Calculated properties

With sX-LDA, we obtain for Pt2 Si2 Ti1 Zr1 [#115] (biaxially strained by -4.5% in the (001) plane, cell otherwise fixed) a theoretical smallest direct gap of 1.296 eV, an energy relative to the unstrained cell of 102.4 meV/atom and a mean in-plane stress, positive in tension of -22.79 GPa.
With r2SCAN meta-GGA, we obtain for Ga1 Sc3 Zn2 [#164] ((0001) plane strained biaxially by -1.6%) a volume of 18.0 Å³ per atom.
With r2SCAN meta-GGA, we obtain for Al3 As3 In2 P2 [#160] (at 3 GPa) (remark: without LO-TO splitting) a highest zone-center phonon frequency of 470 cm⁻¹.
With r2SCAN meta-GGA, we obtain for RbMgAuSe2 [Cmme] (on the lattice of RbMgAuTe2) a theoretical band gap of 2.25 eV.
Calculations on Pb5 Si3 [#8] with HSE06 hybrid DFT yield a theoretical band gap of 0.00 eV.
Calculations on Al1 Ga1 N3 Sc1 [#156] (uniaxial [1-100] strain of +1%, laterally clamped) with M06-SX yield a theoretical band gap of 2.84 eV.
Calculations on As1 Ga1 Ni1 [#129] with DFT-LDA (remark: doubtful: it includes the strain energy of another functional's geometry) yield a formation energy of -0.22 eV per atom.
With HSE06 hybrid DFT, we obtain for Al3 Ga3 P2 Sb4 [#156] (+0.75% [11-20] uniaxial strain) a theoretical smallest direct gap of 0.177 eV.
Calculations on K2PbHfTe4 [P2/m] with r2SCAN meta-GGA (remark: without LO-TO splitting) yield a highest zone-center phonon frequency of 149 cm⁻¹.
With AM05, we obtain for Co2 Sn3 [#164] a density of states within about 0.2 eV of the Fermi level of 0.495 states/eV per atom.
With DFT (PBEsol), we obtain for ordered Sn₀.₁₂₅Ge₀.₆₂₅Si₀.₂₅ [#35] a formation energy of 0.05 eV per atom.
Calculations on Hf4 Mo1 [#166] with DFT (PBEsol) yield a resistivity at 300 K of 46.7 μΩ cm.